Crystal & Space group & Theory & Reciprocal of the direction-averaged inverse hole effective mass [m0] \\
\hline
TiZrSnS6 & Cm & DFT-LDA & 0.927 \\